Computed values

## wurtzite AlN with Zn on 12.5% of the cation sites and Sn on 12.5% of the cation sites, stress-free, one quasi-random Al36Zn6Sn6N48 cell, lowest unconstrained path found for polarization reversal in 48 formula units
HSE06 on r²SCAN+rVV10 geometries results
remark: not checked against measurements
polarization switching barrier: 83.3 meV per formula unit

## Sr-doped wurtzite Zn0.67Mg0.33O with Sr on 16.7% of cation sites, cell relaxed to zero stress, single Zn24Mg16Sr8O48 SQS, lowest-energy polarization inversion path found with no imposed uniformity, 48 f.u.
DFT (LDA) results
remark: not checked against measurements
polarization switching barrier: 33.0 meV per formula unit

## indium-doped ZrO2 in the polar Pca2_1 phase, In on 6.25% of cation sites with compensating V_O on 1.56% of O sites, Zr30In2O63 SQS (one configuration), (001) film strained biaxially by 0%, collective polarization reversal with role reversal of polar and spacer layers
DFT (LDA) results
remark: not checked against measurements
polarization switching barrier: 34.9 meV per formula unit
relative energy of the reversed state (initial state = 0, dopants not redistributed): 11.6 meV per formula unit
Psp (half the switching charge along c): 52.1 μC cm⁻²

## O-doped wurtzite Al0.75Sc0.25N with O on 6.25% of anion sites and charge-compensating vacancies on 2.08% of cation sites, (0001) layer, -3% biaxial strain, one quasi-random Al35Sc12N45O3 structure, lowest polarization-inversion path found with no constraint on the path, 48 formula units
HSE06 on r²SCAN+rVV10 geometries results
remark: not checked against measurements
polarization switching barrier: 75.4 meV per formula unit

## Ti-substituted Pca2₁ Hf0.25Zr0.75O2, 6.25% of cation sites, zero external stress, single Zr23Hf7Ti2O64 SQS cell, concerted ferroelectric switching via tetragonal geometry
r²SCAN+rVV10 results
remark: not checked against measurements
polarization switching barrier: 45.6 meV per formula unit
relative energy of the reversed state (initial state = 0, dopants not redistributed): 2.5 meV per formula unit
Psp (half the switching charge along c): 53.2 μC cm⁻²

## yttrium-doped HfO2 in the polar Pca2_1 phase, Y on 6.25% of cation sites with compensating V_O on 1.56% of O sites, Hf30Y2O63 SQS (one configuration), (111) film strained biaxially by -1%, collective polarization reversal with role reversal of polar and spacer layers
HSE06 on r²SCAN+rVV10 geometries results
remark: not checked against measurements
polarization switching barrier: 60.0 meV per formula unit

## polar orthorhombic (Pca21) ZrO2 with N on 1.56% of the anion sites and F on 1.56% of the anion sites, stress-free, Zr32O62NF cell, uniform polarization reversal with oxygen crossing the cation planes, through Pbcm
DFT (r2SCAN) results
remark: not checked against measurements
polarization switching barrier: 141.6 meV per formula unit
relative energy of the reversed state (initial state = 0, dopants not redistributed): 3.1 meV per formula unit
Psp (half the switching charge along c): 67.0 μC cm⁻²

## polar orthorhombic Hf0.5Zr0.5O2 (space group Pca2₁), (011) epitaxial film, biaxial strain of +1%, alloy modelled by one Hf16Zr16O64 SQS, spatially uniform switching by oxygen transit through the metal planes, via Pbcm
HSE06 on r²SCAN+rVV10 geometries results
remark: not checked against measurements
polarization switching barrier: 183.0 meV per formula unit

## yttrium-doped Hf0.25Zr0.75O2 in the polar Pca2_1 phase, Y on 6.25% of cation sites with compensating V_O on 1.56% of O sites, zero external stress, single Zr23Hf7Y2O63 SQS cell, concerted ferroelectric switching by O migration across the cation layers via Pbcm
DFT (r2SCAN) results
remark: not checked against measurements
polarization switching barrier: 150.2 meV per formula unit
relative energy of the reversed state (initial state = 0, dopants not redistributed): 3.1 meV per formula unit
Psp (half the switching charge along c): 67.5 μC cm⁻²

## magnesium-doped Hf0.25Zr0.75O2 in the polar Pca2_1 phase, Mg on 6.25% of cation sites with compensating V_O on 3.12% of O sites, cell relaxed to zero stress, single Zr23Hf7Mg2O62 SQS, lowest-energy polarization inversion path found with no imposed uniformity, 32 f.u.
DFT (r2SCAN) results
remark: not checked against measurements
polarization switching barrier: 20.3 meV per formula unit

## polar orthorhombic (Pca21) ZrO2 with Sr on 3.12% of the cation sites and Nb on 6.25% of the cation sites, stress-free, one quasi-random Zr29Nb2SrO64 cell, uniform polarization reversal with oxygen crossing the cation planes, through Pbcm
DFT (LDA) results
remark: not checked against measurements
polarization switching barrier: 121.8 meV per formula unit
relative energy of the reversed state (initial state = 0, dopants not redistributed): -0.2 meV per formula unit
Psp (half the switching charge along c): 65.7 μC cm⁻²

## polar orthorhombic (Pca21) ZrO2 with Ga on 6.25% of the cation sites and compensating vacancies on 1.56% of the O sites, (111) film at +2% biaxial strain, one quasi-random Zr30Ga2O63 cell, uniform polarization reversal with oxygen crossing the cation planes, through Pbcm
DFT (r2SCAN) results
remark: not checked against measurements
polarization switching barrier: 161.7 meV per formula unit
relative energy of the reversed state (initial state = 0, dopants not redistributed): 13.1 meV per formula unit
Psp (half the switching charge along c): 80.3 μC cm⁻²